{"compound": "wurtzite ZnO(10-10) hydroxylated to 3.0 terminal and 3.0 bridging OH plus 3.0 adsorbed H2O per nm²", "system": "C atom (in C4H10AlO; bonded to 3 H and C; one of 2 alike) of the adsorbed product of the step O-H* + AlMe2(OiPr) → O-AlMe(OiPr)* + CH4, surface concentration Γ = 0.75 nm⁻²", "method": "PBEsol ΔSCF on r2SCAN+rVV10 geometries", "remark": "its lab check passed, but had no case like this; the product may have lower forms", "C 1s BE (vs. E_vac of the adsorbate-free surface, one-point calibration to experiment) [eV]": 289.27}